{"formula": "gaseous BCl2(OEt)", "case": "name: dichloro(ethoxy)borane", "xc": "r²SCAN-D4//ωB97X-D3(BJ)", "remark": "not checked against measurements; the ion is at best metastable; a dipole-bound anion wouldn't show in this basis", "adiabatic electron affinity [eV]": -0.12}
{"formula": "adsorbed CH₃Cl on Si-terminated tetragonal MoSi₂(112)", "xc": "optB88-vdW//rev-vdW-DF2", "remark": "the same calculation in rev-vdW-DF2 missed its lab check on binding energies", "harmonic free energy of adsorption at 10 Pa (200 °C) [eV]": 0.62, "harmonic free energy of adsorption at 10 Pa (300 °C) [eV]": 0.82, "harmonic free energy of adsorption at 10 Pa (400 °C) [eV]": 1.02}
{"formula": "NH₃-assisted hydrolysis of the Si-Cl bond of Si(SiH₃)₃-Cl (cluster model of halogen-etched Si) in water", "case": "3 extra explicit H2O, [etchant] = 1 M, associative pathway", "xc": "ωB97M-V/SMD//B3LYP-D4", "remark": "this method missed its lab check; rough, as its top isn't a saddle", "Gibbs energy barrier at 25 °C (largest rise from the reactants or any minimum reached first) [kJ/mol]": 29.4, "log10 of the Eyring rate per bond in s⁻¹ (25 °C, 1 mol/L of etchant)": 7.6, "log10 of the second-order Eyring rate constant per bond in L mol⁻¹ s⁻¹ (25 °C, dilute limit)": 7.6}
{"formula": "amorphous InGaZnO4", "case": "O atom (bonded to 2 In and 1 Ga; 3.87 Å from the defect) at an O vacancy (charge 0; the missing O was bonded to 2 In and 1 Ga; nearest metals In at 1.9 Å, In at 1.9 Å, Ga at 3.0 Å, In at 3.1 Å and Ga at 3.5 Å)", "xc": "HSE06 on r²SCAN geometries", "remark": "such values missed their lab check; a learned potential made the glass", "quadrupole coupling C_Q of ¹⁷O [MHz]": 5.05}
{"formula": "monoclinic HfO₂", "case": "In substitutional on Hf complexed with a S substitutional on O, charge +3, at a 4-fold site of O, C1 symmetry, local vibrational mode: the highest of 2, mainly a stretch of O-S", "xc": "DFT (r2SCAN)", "remark": "its lab check passed, but had no case like this; may lie within the host's longitudinal optical band", "harmonic wavenumber [cm-1]": 864, "harmonic wavenumber (³⁴S in place of ³²S at the defect's S) [cm-1]": 858, "harmonic wavenumber (¹⁸O in place of ¹⁶O at an O 1.59 Å from the defect's S) [cm-1]": 842}
{"formula": "gas-phase reaction [InMe]2 → 2 InMe", "xc": "CCSD(T)//PBE0-D3(BJ)", "dissociation enthalpy at 298 K [kJ/mol]": 26.7}
{"formula": "α-Al₂O₃(0001) (hydroxylated, bridging OH: 15.3 nm⁻²)", "case": "band of the symmetric C-H stretch of CH3 bonded to O (3 modes per cell) at the reacting site after the step O-H* + Hf(OMe)4 → O-Hf(OMe)3* + MeOH, 1.4 nm² supercell", "xc": "rev-vdW-DF2", "remark": "not checked against measurements; the product may have lower forms", "infrared intensity (per cell, field normal to the surface) [km/mol]": 64}
{"formula": "C", "sg": "Fd-3m", "case": "F on C's site, net spin 1 μB at charge 0 and 2 μB at charge -1", "xc": "DD-r²SCAN", "remark": "may be a broken-symmetry spin state", "transition level above valence band (0/-1) [eV]": 3.79, "transition level below conduction band (0/-1) [eV]": 1.80}
{"formula": "a-TiO₂ with an OH site density of 4.1 sites/nm²", "case": "MoO2Cl2 adsorbed on a full inhibitor layer of bis(dimethylamino)dimethylsilane (bound by SiMe2(NMe2)2 + H* → SiC4H12N* + C2H7N; 2.0 per nm²), 1.46 nm² surface unit cell", "xc": "transition-state theory on rev-vdW-DF2//r²SCAN+rVV10", "remark": "not checked against measurements; one patch of a glass that a learned potential made; with estimated vibrations", "Arrhenius activation energy of molecular desorption (400 °C) [eV]": 0.89, "log10 of the rate constant of molecular desorption in s⁻¹ (250 °C)": 8.6, "log10 of the rate constant of molecular desorption in s⁻¹ (400 °C)": 10.5, "log10 of the rate constant of molecular desorption in s⁻¹ (550 °C)": 11.7}
{"formula": "pristine AlN (10-10) facet", "case": "surface Al atom (bonded to 3 N, and to O of the adsorbate; 0.1 Å below the adsorbate-free surface's top heavy atom) beside intact adsorbed MeOH, adsorbed at a surface density of 1.08 × 10¹⁴ per cm²", "xc": "HSE06 ΔSCF on r²SCAN+rVV10 geometries", "remark": "its lab check passed, but had no case like this; its calibration, in a metal, may not carry over; at best metastable, as a reacted form is lower", "core-level Al 2p3/2 binding energy (from the vacuum level of the adsorbate-free surface, calibrated to one measured line) [eV]": 78.08}
{"formula": "Ge", "sg": "Fd-3m", "case": "ordered alloy with magnesium at a site fraction x = 1/16 on the germanium sublattice, Ge₁₅Mg (F-43m), uncharged cell, pure shear stress on (111) along [11-2], other stresses zero", "xc": "DFT-PBEsol", "true shear stress (at 21% shear strain) [GPa]": 3.28, "true shear stress (at 22.8% shear strain) [GPa]": 3.19, "true shear stress (at 24.5% shear strain) [GPa]": 2.88}
{"formula": "amorphous SiO2 with 4.1 OH per nm²", "case": "Si atom (in C2H8NOSi; bonded to H, O and N, and to O of the surface) of the adsorbed product of the step O-SiH(NMe2)2* + H2O → O-SiH(NMe2)(OH)* + HNMe2 (earlier: SiH(NMe2)3 binds at O-H and loses NMe2 as HNMe2), coverage 0.69 per nm²", "xc": "r²SCAN on r²SCAN+rVV10 geometries", "remark": "one small patch, and a learned potential made the glass; the surface is metastable, as it has a lower form; the product may have lower forms", "Bader charge of Si (ground state) [e]": 3.05, "Bader charge of Si (with the core hole, counting its charge) [e]": 2.94, "adsorbate's gain of Bader electrons with the core hole (which overstates the charge transfer)": 0.22}
{"formula": "second intermediate in the aqueous cleavage of the Sn-O bond of Sn(OH)3-OSn(OH)3 (a cluster model of SnO2) by F⁻", "case": "1 further explicit water, etchant at 1 mol/L, a path on which the metal first binds the new group; at this point: with the bond whole and a new group other than water on the metal", "xc": "ωB97M-V/SMD//B3LYP-D4", "Sn-O Wiberg bond order (bond to the leaving group)": 0.41, "intrinsic atomic orbital charge on the central Sn [e]": 2.02, "intrinsic atomic orbital charge on the leaving O [e]": -0.87, "Sn-F Wiberg bond order (new bond)": 0.46}
{"formula": "amorphous Si2N2O with 1.7 NH2, 3.4 OH and 3.4 NH per nm²", "case": "reaction N-H* + Si2H6 → N-SiH2(SiH3)* + H2, 1.18 nm² cell, gas at 10 Pa", "xc": "transition-state theory on HSE06-D3(BJ)//r²SCAN+rVV10", "remark": "r2SCAN+rVV10 missed its lab check on sticking probabilities; its edge-sharing tetrahedra may be unusually reactive; one patch of a glass that a learned potential made; the slab has a lower form; with estimated vibrations", "log10 of the rate constant of the reaction from the adsorbed state in s⁻¹ (250 °C)": -3.6}
{"formula": "Al₀.₅Ga₀.₅As(110) clean surface", "case": "reaction AsH3(g) → AsH2* + H* (dissociative adsorption; AsH2 goes to the Ga atom and H to the As atom) at two bonded surface atoms (bare Ga and bare As), surface cell area 1.36 nm²", "xc": "HSE06-D3(BJ)//r²SCAN+rVV10", "remark": "r2SCAN+rVV10 missed its lab check on barriers; one random arrangement of the alloy", "activation barrier (from the adsorbed state) [eV]": 1.26, "transition-state energy (relative to the separated reactants) [eV]": 0.41, "reverse barrier [eV]": 1.30}
{"formula": "beta-Ga₂O₃ (C2/m) containing 3.2×10²¹ germanium atoms per cubic centimeter in place of 8.33% of its gallium atoms", "case": "periodic array of neutral dopants, site beside 4 O, at the undoped r2SCAN lattice, a competing form, moved to the site beside 6 O, site symmetry m", "xc": "DFT (r2SCAN)", "remark": "not checked against measurements", "energy relative to the preferred form with site symmetry m [eV]": 0.08, "mean nearest-neighbor distance of Ge [Å]": 1.947, "shortest nearest-neighbor distance of Ge [Å]": 1.893, "longest nearest-neighbor distance of Ge [Å]": 2.012, "displacement of Ge from the lattice site [Å]": 0.01}
{"formula": "interstitial N₂ molecule in a-InGaO with In:Ga = 2:1", "case": "EF at the conduction band minimum, N₂ gas reservoir, average for sites adjoining voids", "xc": "DD-PBE0", "remark": "a learned potential made the glass; not checked against measurements; without dispersion", "formation energy (charge 0) [eV]": 1.83}
{"formula": "a free-standing (100) film of 6 cation layers cut from monoclinic (P21/c) Hf0.5Zr0.5O2", "case": "Hf and Zr in alternate planes, 1×2 cell, bare", "xc": "r²SCAN+rVV10", "remark": "the same calculation in HSE06 missed its lab check; the k-mesh can miss a band edge", "ionisation energy (from the bulk band edge, mean of both faces) [eV]": 7.83}
{"formula": "gas-phase reaction CH3C(CH3)C(CH3)CH3 → dmbd + H2", "case": "dmbd: 2,3-dimethylbutadiene", "xc": "RPBE//PBE0-D3(BJ)", "remark": "not checked against measurements", "reaction enthalpy at 298 K [kJ/mol]": 97.8}
{"formula": "gaseous Cd2(S2CNEt2)4 in the saturated vapor over solid Cd2(S2CNEt2)4", "case": "2 formula units per primitive cell of the P21/c molecular crystal", "xc": "PBE0-D4//rev-vdW-DF2", "remark": "the same calculation in rev-vdW-DF2 missed its lab check on differences between like compounds; melting and decomposition are ignored; this method overstates metal-organics' vapor pressures, on average over tenfold", "mole fraction (at the temperature where the vapor pressure is 1 Torr)": 0.0013}
{"formula": "a shorted capacitor of tetragonal (P4mm) KNbO3 (001) between TiN(001) electrodes", "case": "17 cation planes thick, ending in NbO2, rock-salt TiN strained to fit the film, abrupt single-domain model, planes counted from the interface that the polarization points away from", "xc": "r²SCAN+rVV10", "remark": "not checked against measurements; the electrode is strained by up to 6.0%", "mean cation Bader charge in cation plane 7 [e]": 2.84, "mean cation Bader charge in cation plane 8 [e]": 0.83, "mean cation Bader charge in cation plane 9 [e]": 2.84, "mean cation Bader charge in cation plane 10 [e]": 0.83, "mean cation Bader charge in cation plane 11 [e]": 2.84, "mean cation Bader charge in cation plane 12 [e]": 0.83}
{"formula": "[HfF₃(OH)₃]²⁻(aq)", "case": "octahedral structure, 2S + 1 = 1", "xc": "ωB97M-V/SMD//B3LYP-D4 with no outer waters", "Wiberg bond order from Hf to F": 0.55, "Wiberg bond order from Hf to hydroxide": 0.66}
{"formula": "amorphous In-Ga-Zn oxide (In:Ga:Zn = 5:1:6)", "case": "O atom (bonded to 1 Ga and 3 Zn; 2.75 Å from the defect) at an O vacancy holding one H (charge +1; as H on metal; the missing O was bonded to 1 In, 1 Ga and 1 Zn; nearest metals Ga at 1.8 Å, Zn at 2.0 Å, In at 2.5 Å, Zn at 3.3 Å and In at 3.8 Å)", "xc": "LAK on r²SCAN geometries", "remark": "such values missed their lab check; a learned potential made the glass", "quadrupole coupling C_Q of ¹⁷O [MHz]": -3.32}
{"formula": "perovskite SrTiO₃ supercell of 8 formula units with 1 Ti replaced by Ga and 1 H added interstitially", "case": "unstressed, most stable arrangement identified, Pm space group, pseudo-cubic notation with a ≤ b ≤ c", "xc": "PBEsol on r²SCAN+rVV10 geometries", "remark": "this method missed its lab check; its symmetry isn't settled", "optical permittivity along a": 5.81, "optical permittivity along b": 5.64, "optical permittivity along c": 5.91}
{"formula": "Os", "sg": "P6₃/mmc", "case": "vacancy-assisted Co migration, Os-site substitutional–vacancy pair, vacancy also on the Os site", "xc": "optB86b-vdW on r²SCAN geometries", "magnetic moment of Co (at the transition state) [μB]": 0.0}
{"formula": "interstitial O in amorphous In-Ga-Zn oxide (In:Ga:Zn = 1:3:6)", "case": "at a site where it rests at charge 0 as a peroxide ion, with O bonded to Ga at 1.94 Å, Ga at 1.97 Å, Zn at 2.35 Å, and O bonded to Zn at 2.06 Å, Zn at 2.32 Å, Zn at 2.49 Å", "xc": "DFT (r2SCAN)", "remark": "a learned potential made the glass; not checked against measurements, and a related check on crystals missed; one site in one model; the holes would rather be in the valence band", "transition level above valence band (0/-2) [eV]": -0.03}
{"formula": "the gas-phase reaction Ta(OtBu)5 + H2S → Ta(OtBu)4(SH) + tBuOH", "xc": "ωB97M(2)//PBE0-D3(BJ)", "remark": "not checked against measurements", "reaction enthalpy at 298 K [kJ/mol]": 14.7}
{"formula": "(110)-oriented silicon terminated with one hydrogen per topmost surface atom", "case": "reaction Si-H* + SnCl4 → Si-SnCl3* + HCl, 1.25 nm² surface unit cell", "xc": "r²SCAN+rVV10", "remark": "not checked against measurements", "reaction energy (from the separated reactants to the adsorbed products) [eV]": -0.30, "reaction energy (from the separated reactants to the separated products) [eV]": -0.03, "desorption energy of the gaseous product [eV]": 0.27}
{"formula": "4H-SiC", "case": "C self-interstitial complexed with N in an interstitial position, 4H polytype, charge 0, spin 1/2, about C1 symmetry, nucleus: C with 4 Si at 1.82 to 1.91 Å, 2.83 Å from the atom with the most spin", "xc": "hybrid DFT (HSE06)", "remark": "this charge is never the stable one", "isotropic ¹³C hyperfine coupling a [MHz]": 33.3, "axial ¹³C hyperfine coupling b (A∥ = a + 2b) [MHz]": 3.66, "net spin on the atom (in its Voronoi cell) [electrons]": 0.036, "net s spin on the atom (in its PAW sphere) [electrons]": 0.005, "net p spin on the atom (in its PAW sphere) [electrons]": 0.019}
{"formula": "a Si vacancy with added 3 H near the interface of SiO2 on Si(001) (model 3)", "case": "3.4 Å into the Si from interface 1", "xc": "DFT (r2SCAN)", "remark": "one site in one model; a nearby site is lower; a lower state of another sort isn't counted; includes a wider rearrangement of the stack; not checked against measurements", "binding energy (positive if bound) relative to 3 separate atoms of interstitial H 8.3 Å into the Si (Fermi level at the VBM of Si) [eV]": 5.15, "binding energy (positive if bound) relative to 3 separate atoms of interstitial H 8.3 Å into the Si (Fermi level at mid-gap of Si) [eV]": 6.29}
{"formula": "gas-phase dissociation α-terpinene⁺ → C7H9⁺ (SMILES CC1=CC=[C]CC1) + iPr", "case": "parent molecule: 1-isopropyl-4-methyl-1,3-cyclohexadiene", "xc": "ωB97M-V//ωB97X-D3(BJ)", "remark": "not checked against measurements; a ground state's spin is unsure", "dissociation energy at 0 K [eV]": 4.34}
{"formula": "single N-for-O substitution in an amorphous oxide with cation composition In:Ga:Zn = 2:1:1", "case": "O position with an original first shell of Ga at 1.79 Å, Zn at 1.93 Å and In at 2.08 Å, EC − EF = 0, w.r.t. ½N₂ and ½O₂", "xc": "HISS", "remark": "a learned potential made the glass; not checked against measurements, and a related check on crystals missed; one site in one model", "formation energy (charge +1) [eV]": 5.89, "formation energy (charge -1) [eV]": 4.57}